* Ti₂NbAl₉ (I4/mmm): PBEsol density of states within about 0.4 eV of the Fermi energy 0.359 states/eV per atom
* SrLaIr (P3m1), neutral Ir vacancy, 27-atom cell: r²SCAN+SOC density of states within about 0.4 eV of the Fermi energy 0.605 states/eV per atom
* Pd₂CuSn₄ (C2/m): r2SCAN density of states within about 0.4 eV of the Fermi energy 0.354 states/eV per atom
* Co₃AuSb₁₂ (R-3), neutral Au_Sb (next to 2 Co), 32-atom cell: SCAN+rVV10 density of states within about 0.4 eV of the Fermi energy 0.345 states/eV per atom
* Pd₃In₇ (Im-3m), Bi_Pd, 1 in 12: HSE06 density of states within about 0.4 eV of the Fermi energy 0.247 states/eV per atom
* Y4PdGa12 (Im-3m), neutral N interstitial, 34-atom cell: PBEsol density of states within about 0.4 eV of the Fermi energy 0.273 states/eV per atom
* Ni₆InSn (P-6m2), Au_Ni (site 2 of 2), 1 in 18: HSEsol density of states within about 0.4 eV of the Fermi energy 0.441 states/eV per atom
* VPt₃ (Pm-3m), Zn_Pt, 1 in 24: PBEsol density of states within about 0.4 eV of the Fermi energy 0.972 states/eV per atom, spin polarization P close to the Fermi level 70.92 %, total spin moment per cell 11.19 μB, largest on-site spin moment 1.510 μB
* HfZr₃C₄ (R-3m), P_C (next to 6 Zr), 1 in 16: HSE06 density of states within about 0.4 eV of the Fermi energy 0.117 states/eV per atom
* WNi₇ (P-6m2): WC density of states within about 0.4 eV of the Fermi energy 1.303 states/eV per atom
* Y₄Po₃Te (Pm-3m): r2SCAN density of states within about 0.4 eV of the Fermi energy 0.600 states/eV per atom
* TiNbAl₂ (I-4m2), Ga_Al (site 1 of 2), 1 in 18: PBEsol density of states within about 0.4 eV of the Fermi energy 0.652 states/eV per atom